the reactant complex of the gas-phase protolysis NiCl2 + HBr → NiBrCl + HCl, triplet
functional: ωB97X-D3(BJ)
entropy change from the isolated reactants at 298 K and 1 bar: -104.0 J/(mol K)
Hirshfeld partial charge summed over the first reactant's atoms: -0.25 e
sum of atomic spin populations over the first reactant: 1.93

bare Ir(111), band of the symmetric C-H stretch of CH3 bonded to Ir (one mode per cell) at the reacting site after the step GaMe3 → GaMe2* + Me*, 1.0 nm² cell
functional: rev-vdW-DF2
remark: not checked against measurements; the product may have lower forms
IR intensity per cell with the field normal to the surface: 2.6 km/mol

In_As near the HfO$_{2}$/In-terminated InAs(001) interface, 1.1 Å into the InAs from interface 2, the lower cation-terminated (001) face of InAs against HfO2, at a site bonded to 4 In
functional: HSE06
remark: one site in one model
total spin moment in charge state -2: 0.00 μ_B
closest-neighbor bond length of the In atom, to another In, charge state -2: 2.695 Å
intrinsic atomic orbital charge, In atom, q = -2: -0.42 e

Be_Zr in a-ZrB$_{2}$, mean over sites
functional: PBEsol on r²SCAN geometries
remark: not checked against measurements; a learned potential made the glass
site-substitution energy against elemental bulk Be and Zr: 2.77 eV

amorphous Ga-Zn oxide (Ga:Zn = 5:1), Ga atom (bonded to 4 O; 3.61 Å from the defect) at interstitial H (charge -1; as H on metal; nearest metals Zn at 1.6 Å, Ga at 1.7 Å, Ga at 3.0 Å, Ga at 3.1 Å and Ga at 3.6 Å)
functional: r2SCAN
remark: not checked against measurements; a learned potential made the glass; usually not the lowest form at this charge; without the cell's charged background, about 0.2 eV higher per unit of positive charge; with the core hole its sign may differ
initial-state contribution to the Ga 1s binding energy shift from the average over Ga atoms in the defect-free film: -0.16 eV
defect-induced initial-state shift in the Ga 1s binding energy of the same atom: 0.05 eV

amorphous In-Ga-Zn-O (In:Ga:Zn = 2:1:3), O atom (bonded to 1 Ga and 2 Zn; 2.84 Å from the defect) at an O vacancy holding one H (charge +1; as H on metal; the missing O was bonded to 1 In, 1 Ga and 1 Zn; nearest metals Zn at 1.9 Å, In at 2.2 Å, In at 3.0 Å, Zn at 3.1 Å and Zn at 3.1 Å)
functional: HSE06 on r²SCAN geometries
remark: such values missed their lab check; a learned potential made the glass; includes a lasting rearrangement of the glass
NQCC C_Q for ¹⁷O: -3.76 MHz

Zn at the coincidence interface of Rh(111) with N-terminated WC-type TaN(0001), one solute atom per 1.00 nm², matched at 16:13 surface cells, rotated by 13.9°, TaN strained by 1.5% and 1.5%
functional: RPBE
remark: the same calculation in r2SCAN missed its lab check; an idealized interface, with no sites tried inside the TaN; the fracture surfaces are metastable
Rice-Wang strengthening energy per solute atom (positive = strengthening, negative = embrittling), solute remaining on the Rh surface: -0.12 eV

aqueous conversion of [Ge(H3SiO4)(H2O)3]⁺ (seesaw, singlet, ligand bound by 1 O, protonated at O ×3) to [Ge(H3SiO4)(H2O)2]⁺ (trigonal pyramidal, singlet, ligand bound by 1 O, protonated at O ×3), balanced by liquid water; ligand, in any protonation state: silicate
functional: ωB97M-V/SMD//B3LYP-D4 with no outer waters
remark: not checked against measurements
standard ΔG at 25 °C: -5.4 kJ/mol

a single Ag adatom at an A step (with a square microfacet) of Zr(0001)
functional: RPBE
remark: the slab's magnetism may be an artefact
E(step foot) − E(terrace): -0.288 eV

reaction Ru(C6H6)(tmm)* → Ru(tmm)* + C6H6* on Ru(0001) precovered with 10.1 H per nm², 1.59 nm² cell, tmm: trimethylenemethane
functional: harmonic transition-state theory on r²SCAN+rVV10//rev-vdW-DF2
remark: the same calculation in rev-vdW-DF2 missed its lab check on clean surfaces' barriers; the search may have missed a lower arrangement of the layer; any barrier to entering the layer is left out; DFT didn't follow the whole path; may be too fast, as any rise to the separated fragments isn't counted
log10 of the probability of reaction per impinging gas molecule at 300 °C, provided the layer does not block it: 0.0

AlSb (space group F-43m) doped with Te to 1.1×10²¹ cm⁻³ (6.25% substitution of Sb), periodic array of neutral dopants, at the undoped r2SCAN+rVV10 lattice, no spin-orbit coupling
functional: TASK on r²SCAN geometries
remark: the same calculation in HSE06 missed its lab check
theoretical energy gap change of the dopant-free host with an equal number of excess electrons in a homogeneous neutralizing background: -0.072 eV

GaP, oxygen–magnesium complex (O$_{P}$–Mg$_{Ga}$), charge -1, spin 1/2, about Cs symmetry, nucleus: P with 4 Ga at 2.35 to 2.37 Å, 2.36 Å from the atom with the most spin, mean of 2 alike
functional: r²SCAN on HSE06 geometries
remark: the isotropic part lacks core polarization
³¹P isotropic hyperfine interaction a$_{iso}$: 128 MHz
³¹P anisotropic hyperfine coupling constant b (A∥ = a + 2b): 16.8 MHz